DFT results

compound & system & theory & mean length of the Bi atom's bonds to the host (in an adatom's place) [Å] & mean length of the Bi atom's bonds to the host (in the top atomic layer (a site that bears an adatom)) [Å] & mean length of the Bi atom's bonds to the host (in the top atomic layer (a threefold site)) [Å] & mean length of the Bi atom's bonds to the host (in the third atomic layer) [Å] & mean length of the Bi atom's bonds to the host (in the fifth atomic layer) [Å] \\
\hline
(2×2) reconstruction of clean GaAs(111)B & neutral Bi atom on As's site, 1.66 nm² supercell & r2SCAN+rVV10 & 2.74 & 2.70 & 2.68 & 2.66 & 2.65 \\